First-principles data

r²SCAN+rVV10 predicts that BiLa₄As₃ (Pmmm, no. 47) has a n(La 5d) per atom summed over filled states of 1.9, a n(La 4f) per atom summed over filled states of 0.2, an occupied La 4f band center relative to the Fermi level of -1.19 eV, a n(Bi 6s) per atom summed over filled states of 1.5, an occupied Bi 6s band center relative to the Fermi level of -10.05 eV and a n(Bi 6p) per atom summed over filled states of 3.7.
r²SCAN+rVV10 gives La₆AsP₂S₃ (C2/m, no. 12) a ratio of absorption cross-section to particle volume for a small sphere suspended in water at wavelengths of 400 to 700 nm of 9.0 μm²/μm³ and a ratio of absorption cross-section to particle volume for a small sphere suspended in water at wavelengths of 700 to 1350 nm of 25 μm²/μm³.
r2SCAN predicts that BaMo2H8 (Cm) has an EFG Vzz (Ba) of 3.48 ×10²¹ V/m², a (Vxx − Vyy)/Vzz at the Ba site of 0.80, a Ba quadrupolar coupling constant CQ (absolute value) of 19.9 MHz, a frequency of the uppermost Ba NQR line of 10.9 MHz, an EFG Vzz (Mo) of 11.2 ×10²¹ V/m² and a (Vxx − Vyy)/Vzz at the Mo site of 0.79.
r2SCAN predicts that Pt₃PdLa₂P₄ (P4̄m2, no. 115) has an average Bader charge of La of 1.67 e, an average Bader charge of Pd of -0.25 e, an average Bader charge of Pt of -0.65 e and an average Bader charge of P of -0.28 e.
HSE06 predicts that RhSc₃Li₃O₈ (R3̄m, no. 166) has a computed energy band gap of 1.8 eV.
r2SCAN predicts that Ti₄Bi₈O₂₁ (C2, no. 5) has a V/N of 13 Å^3/atom.
HSE06 predicts that beta-PbAlO₄B has a computed energy band gap of 3.7 eV.
r2SCAN predicts that BaPdInGa (R3m) has an EFG Vzz (Ga) of 10.8 ×10²¹ V/m², a (Vxx − Vyy)/Vzz at the Ga site of 0.00, a Ga quadrupolar coupling constant CQ (absolute value) of 44.7 MHz and a frequency of the uppermost Ga NQR line of 22.3 MHz.
r2SCAN predicts that NiCr₃Sb₄ (P3̄m1, no. 164) has a ratio of absorption cross-section to particle volume for a small sphere suspended in water at wavelengths of 400 to 700 nm of 14 μm²/μm³ and a ratio of absorption cross-section to particle volume for a small sphere suspended in water at wavelengths of 700 to 1350 nm of 5.8 μm²/μm³.
r2SCAN predicts that CoRuP4 (P2/m) has an E_f of -0.6 eV/atom.
r2SCAN gives Pt₄La₂Ge₃P (P4̄m2, no. 115) a La 5d projected DOS at the Fermi level (states/eV per La atom) of 0.75, a La 4f projected DOS at the Fermi level (states/eV per La atom) of 0.12, a Pt 5d projected DOS at the Fermi level (states/eV per Pt atom) of 0.38, a Ge 4s projected DOS at the Fermi level (states/eV per Ge atom) of 0.070, a Ge 4p projected DOS at the Fermi level (states/eV per Ge atom) of 0.45 and a P 3p projected DOS at the Fermi level (states/eV per P atom) of 0.29.
r2SCAN predicts that AlAgCuMg₃Y₃ (P6̄, no. 174) has a n(Al 3p) per atom summed over filled states of 2.9 and an occupied Al 3p band center relative to the Fermi level of -1.60 eV.
r²SCAN+rVV10 predicts that Pd₂LaSrSb₂ (P3̄m1, no. 164) has an EFG Vzz (Sr) of -1.61 ×10²¹ V/m², a (Vxx − Vyy)/Vzz at the Sr site of 0.00, a Sr quadrupolar coupling constant CQ (absolute value) of 11.9 MHz, a frequency of the uppermost Sr NQR line of 1.98 MHz, an EFG Vzz (La) of -0.70 ×10²¹ V/m² and a (Vxx − Vyy)/Vzz at the La site of 0.00.
r²SCAN+U predicts that CuTlF₅ (C2/c, no. 15) has a net spin moment of 0.0 μ_B/atom.
r2SCAN predicts that Ba2P2O7 (P1) has a splitting of the top two valence bands of 0.06 eV.
r²SCAN+rVV10 predicts that Rb₂Ge₃Br₈ (C2/m, no. 12) has a splitting of the top two valence bands of 0.00 eV.